Calculated properties

one W atom on defect-free freestanding single-layer 1H-MoSe2, relaxed adsorption geometry
functional: r2SCAN+rVV10
remark: this method missed its lab check
distance from the sheet's mid-plane: 3.14 angstrom

one niobium atom on a free-standing graphene sheet with a 21.8° tilt boundary of 5- and 7-membered carbon rings, relaxed adsorption geometry
functional: r2SCAN+rVV10
remark: this method missed its lab check
distance from the sheet's mid-plane: 1.53 angstrom

one Sb atom on free-standing graphene with a trivacancy, at the transition state for passing through
functional: r2SCAN+rVV10
distance from the sheet's mid-plane: 0.02 angstrom
net Bader charge of Sb: 1.42 e
Hirshfeld spin moment of Sb: 0.05 μB
N↑ − N↓: 1 μB
closest Sb–C distance: 2.00 angstrom
energy required to deform the sheet: 2.70 eV

single Sb atom on freestanding pristine monolayer InSe, transition state for permeation through the layer
functional: r2SCAN+rVV10
distance from the sheet's mid-plane: 0.57 angstrom
net Bader charge of Sb: -0.07 e
Hirshfeld spin moment of Sb: 0.41 μB
N↑ − N↓: 1 μB
closest Sb–Se distance: 2.58 angstrom
closest Sb–In distance: 2.81 angstrom

one Ni atom on a freestanding ML h-BN membrane with a double-vacancy (DV) defect, relaxed adsorption geometry
functional: r2SCAN+rVV10
remark: this method missed its lab check
distance from the sheet's mid-plane: 0.51 angstrom

single In atom on freestanding monolayer 1H-MoTe2 with a V_Mo defect, transition state for permeation through the layer
functional: r2SCAN+rVV10
distance from the sheet's mid-plane: 3.25 angstrom
net Bader charge of In: 0.50 e
Hirshfeld spin moment of In: 0.02 μB
N↑ − N↓: 1 μB
closest In–Te distance: 2.86 angstrom
energy required to deform the sheet: 1.07 eV

single Y atom on freestanding 1T-TiS2 monolayer with two S vacancies at nearest sites on opposite faces, relaxed adsorption geometry
functional: r2SCAN+rVV10
remark: this method missed its lab check
distance from the sheet's mid-plane: 1.69 angstrom

atomic chlorine (one atom) on a free-standing pristine two-layer sheet of hexagonal SiO2, at the landing position
functional: r2SCAN+rVV10
distance from the midplane of the sheet: 4.42 angstrom
net Bader charge of chlorine: -0.04 e
magnetic moment in the PAW sphere of Cl: 0.69 μB
minimum guest-to-sheet chlorine–oxygen distance r_min: 2.75 angstrom
largest atomic shift in the 2D host lattice: 0.14 angstrom
total m_spin: 1 μB